Simulation summary

Compound & Symmetry & System & Functional & Result \\
\hline
Na3YI2Br4 & P21/c & (001) surface & DFT-r2SCAN & surface energy σ 0.17 J/m^2 \\
Ca4La6IrPd39Al10 & Pmmm & interstitial H & DFT-r2SCAN & E$_{b}$ of one added H atom 0.71 eV; relaxation volume Ω$_{rel}$ of an interstitial hydrogen atom 3.3 Å³ \\
PoO2 & Pbca & - & DFT-HSE06 & computed band gap 3.51 eV \\
TlSc2InTe4 & R-3m & - & r2SCAN+rVV10 & magnetic moment per atom 0.00 Bohr magnetons per atom \\